DFT results

We ran DFT-r2SCAN on Ag4TiTe4 in I-42m (-3% biaxial strain in the (110) plane) and found that its volume is 28 Å3/atom.
When NaYAs2O7 in C2 (+2% uniaxial strain along [100]) is calculated with DFT-PBEsol, the volume is 15 Å3/atom.
We ran DFT-HSE06 on orthorhombic Cu1 La1 Pt1 Y1 in Amm2 and found that its volume is 24 Å3/atom.
We ran DFT-PBEsol on rhombohedral ordered Rb2S0.5Se0.5 in R-3m and found that its volume is 40 Å3/atom.